Simulation summary

optB88-vdW gives a neutral manganese-on-lithium antisite (Mn_Li) in Mn3MgLi2O8 (space group R-3m) (28-atom cell, from the pure elements) (remark: doubtful: it includes the strain energy of another functional's geometry) an E_form of 1.38 eV.

DFT-LDA predicts that wolframite-type ScTaO4 (space group P2/c) has a mean atomic volume of 11.2 A^3/atom.

GGA-PBE predicts that substitutional oxygen on the nitrogen site (O_N) (next to 3 La and 3 Y) in Y2LaN3 (space group P-3m1) (1 in 12) (remark: doubtful: it includes the strain energy of another functional's geometry) has an energy of substitution of -3.64 eV.

r2SCAN+SOC gives the (100) surface of beta-elemental tin (14.5 Å film) a WF of 4.16 eV. Experiment gives it a work function of 4.4 eV ((100) face).

DFT-LDA gives the (0001) surface of rhombohedral Bi (space group R-3m) (7.7 Å film) a nearest-neighbor distance averaged over all atoms of 3.048 Å, a z_max − z_min of the slab's atomic positions of 5.493 Å and a shortest interatomic distance of 3.048 Å.

GGA-PBEsol gives a neutral Ta vacancy in ScTaInC (space group P-6m2) (32-atom cell) a mean outward NN displacement Δr around the defect of 0.077 Å and a maximum change in position of a host atom of 0.098 Å.

WC predicts that a neutral silicon vacancy (V_Si) (site 2 of 10) in SnGeSi10 (space group Cm) (36-atom cell, from the pure elements) (remark: doubtful: it includes the strain energy of another functional's geometry) has an E_form of 1.53 eV.

DFT-LDA gives Al8Cu2PtRu (space group C222) a density of electronic states g(E) within roughly 0.4 eV on either side of the Fermi level of 0.427 states/eV per atom.

MACE-MPA-0+D3(BJ) (machine-learned potential) gives a neutral calcium vacancy (V_Ca) in calcium monosulfide (space group I4/mmm) (under -1.5% of biaxial strain in the (001) plane, 32-atom cell, Ca-rich) an E_form of 6.68 eV.

GGA-PBEsol gives a neutral Li interstitial in MgGa2O4 (space group R3m) (28-atom cell, from the pure elements) an E_form of 1.20 eV.

PET-MAD-S 1.6 (machine-learned potential) gives the (100) surface of FeB-type titanium monosilicide (space group Pnma) (9.8 Å film) a surface formation energy of 2.66 J/m^2.

PET-OMat-S (machine-learned potential) gives a neutral carbon vacancy (V_C) (next to 3 Hf and 3 Ta) in NbTaHfC3 (space group P3m1) (24-atom cell, from the pure elements) an E_form of 0.89 eV.

HSE predicts that BaSi6N8O (space group Cm) has a calculated largest Eg near the Fermi energy of 5.646 eV and a calculated HOMO-LUMO gap of 5.646 eV.

revTPSS gives GaScMgO4 (space group R3m) an effective mass of electrons of 0.40 m_e.

GGA-PBEsol gives the (10-11) surface of IrPd (space group R-3m) (4.7 Å film) a WF of 5.31 eV.

GGA-PBE gives the (11-20) surface of wurtzite gallium monophosphide (3.9 Å film) a nearest-neighbor distance averaged over all atoms of 2.305 Å, a z_max − z_min of the slab's atomic positions of 2.288 Å and a shortest interatomic distance of 2.305 Å.